Simulation summary

According to r2SCAN with semicore states, a Ga atom (bonded to 4 O at 1.84 to 1.89 Å) (the higher in coupling of 2 such) in a-InGaZnO4 cooled at a rate of 270 × 10¹² K/s (no defects, quench #1) (remark: such values missed their lab check; a learned potential made the glass) has a NQCC C_Q for Ga-71 of 15.2 MHz.